Q: What does LAK on r2SCAN geometries give for an O atom (bonded to 2 Ga and 1 Zn; 3.38 Å from the defect) at interstitial H (charge -1; as a hydroxyl; nearest metals Ga at 2.3 Å, Zn at 2.5 Å, Zn at 3.0 Å, In at 3.2 Å and Zn at 3.4 Å) in a-In–Ga–Zn–O with cation ratio In:Ga:Zn = 1:3:2 (remark: such values missed their lab check; a learned potential made the glass; metals trap two of the electrons, and in HSE06 such forms are almost never as stable as charge +1; the sign means little, as η is near 1)?
A: The C_Q(¹⁷O) is -4.27 MHz.

Q: What does r2SCAN with semicore states give for an O atom (bonded to 1 In and 2 Ga at 1.86 to 2.26 Å) in a-In–Ga–Zn–O with cation ratio In:Ga:Zn = 3:2:1 (defect-free quenched configuration #7) (remark: such values missed their lab check; a learned potential made the glass)?
A: The C_Q(¹⁷O) is 4.38 MHz.

Task: estimate the r2SCAN result for an O atom (bonded to 3 Ga and 1 Zn; 3.71 Å from the defect) at an O vacancy with one H 3.5 Å away (charge -1; as H on metal; the missing O was bonded to 2 Ga and 1 Zn; the metals nearest to the vacant site are Ga at 1.3 Å, Ga at 1.8 Å, Zn at 2.1 Å, Ga at 3.2 Å and Ga at 3.5 Å) in a-GaZnO (Ga:Zn = 2:1) (remark: such values missed their lab check; a learned potential made the glass; metals trap two of the electrons).
Answer: C_Q(¹⁷O) 3.40 MHz and asymmetry parameter of the nuclear quadrupole interaction 0.66

Task: estimate the HSE06 on r2SCAN geometries result for an O atom (bonded to 2 Ga and 1 Zn; 3.50 Å from the defect) at an O vacancy (charge +2; the missing O was bonded to 1 Ga and 3 Zn; nearest metals Ga at 2.1 Å, Zn at 2.2 Å, Zn at 2.3 Å, Zn at 2.4 Å and Zn at 3.7 Å) in a-GaZnO (Ga:Zn = 1:1) (remark: such values missed their lab check; a learned potential made the glass; the sign means little, as η is near 1).
Answer: C_Q(¹⁷O) -4.12 MHz

Task: estimate the LAK on r2SCAN geometries result for an O atom (bonded to 1 In and 3 Zn; 3.08 Å from the defect) at an O vacancy with one H 2.5 Å away (charge -1; as H on metal; the missing O was bonded to 1 In and 3 Zn; the metals nearest to the vacant site are Zn at 1.5 Å, Zn at 1.7 Å, In at 2.1 Å, Zn at 2.1 Å and Zn at 3.1 Å) in amorphous In-Zn oxide (In:Zn = 1:3) (remark: such values missed their lab check; a learned potential made the glass; it may ionize in a larger cell; metals trap two of the electrons, and in HSE06 such forms are almost never as stable as charge +1).
Answer: C_Q(¹⁷O) -1.87 MHz

Task: estimate the LAK on r2SCAN geometries result for an O atom (bonded to 3 Ga; 3.28 Å from the defect) at an O vacancy (charge 0; the missing O was bonded to 3 Ga; nearest metals Ga at 1.5 Å, Ga at 1.5 Å, Ga at 2.0 Å, Ga at 3.2 Å and Zn at 3.3 Å) in a-GaZnO (Ga:Zn = 5:1) (remark: such values missed their lab check; a learned potential made the glass).
Answer: C_Q(¹⁷O) 4.72 MHz

Task: estimate the LAK on r2SCAN geometries result for an O atom (bonded to 3 In and 1 Zn; to 2 In and 1 Zn without the defect; 3.18 Å from the defect) at interstitial H (charge -1; as a hydroxyl; nearest metals Zn at 2.5 Å, In at 2.7 Å, In at 2.9 Å, In at 2.9 Å and In at 3.1 Å) in amorphous In-Zn oxide (In:Zn = 5:1) (remark: such values missed their lab check; a learned potential made the glass; it may ionize in a larger cell; metals trap two of the electrons, and in HSE06 such forms are almost never as stable as charge +1; includes a lasting rearrangement of the glass).
Answer: C_Q(¹⁷O) 2.87 MHz

Q: What does r2SCAN give for an O atom (bonded to 2 In, 1 Ga and 1 Zn; 3.29 Å from the defect) at an O vacancy holding one H (charge +1; as H on metal; the missing O was bonded to 3 In and 1 Ga; nearest metals Ga at 1.8 Å, In at 2.2 Å, In at 2.5 Å, In at 2.8 Å and In at 3.6 Å) in a-In–Ga–Zn–O with cation ratio In:Ga:Zn = 10:1:1 (remark: such values missed their lab check; a learned potential made the glass; the structure isn't a minimum in HSE06)?
A: The C_Q(¹⁷O) is 1.91 MHz and the asymmetry parameter of the nuclear quadrupole interaction is 0.78.

Q: What does r2SCAN give for an O atom (bonded to 2 Ga and 1 Zn; 2.94 Å from the defect) at an O vacancy (charge +2; the missing O was bonded to 1 Ga and 3 Zn; nearest metals Zn at 2.0 Å, Zn at 2.1 Å, Zn at 2.1 Å, Ga at 2.5 Å and Zn at 3.2 Å) in a-In–Ga–Zn–O with cation ratio In:Ga:Zn = 1:3:6 (remark: such values missed their lab check; a learned potential made the glass)?
A: The C_Q(¹⁷O) is 6.65 MHz and the asymmetry parameter of the nuclear quadrupole interaction is 0.18.

Task: estimate the LAK on r2SCAN geometries result for an O atom (bonded to 1 In and 2 Ga; 3.08 Å from the defect) at an O vacancy (charge 0; the missing O was bonded to 1 In and 3 Ga; nearest metals Ga at 1.5 Å, Ga at 2.0 Å, Ga at 2.4 Å, In at 2.5 Å and Ga at 3.2 Å) in a-In–Ga–Zn–O with cation ratio In:Ga:Zn = 1:4:1 (remark: such values missed their lab check; a learned potential made the glass).
Answer: C_Q(¹⁷O) 5.40 MHz

Task: estimate the LAK on r2SCAN geometries result for an O atom (bonded to 3 In and 1 Ga at 1.98 to 2.32 Å) in amorphous In-Ga-Zn oxide (In:Ga:Zn = 2:1:1) (defect-free, quenched sample 8) (remark: such values missed their lab check; a learned potential made the glass).
Answer: C_Q(¹⁷O) 1.80 MHz

Task: estimate the r2SCAN result for an O atom (bonded to 4 In; 3.10 Å from the defect) at interstitial H (charge -1; as a hydroxyl; nearest metals In at 2.5 Å, In at 2.7 Å, In at 2.9 Å, In at 2.9 Å and In at 3.1 Å) in In2O3 in the amorphous phase (remark: such values missed their lab check; a learned potential made the glass; the structure isn't a minimum in HSE06; it may ionize in a larger cell; metals trap two of the electrons, and in HSE06 such forms are almost never as stable as charge +1).
Answer: C_Q(¹⁷O) -3.06 MHz and asymmetry parameter of the nuclear quadrupole interaction 0.69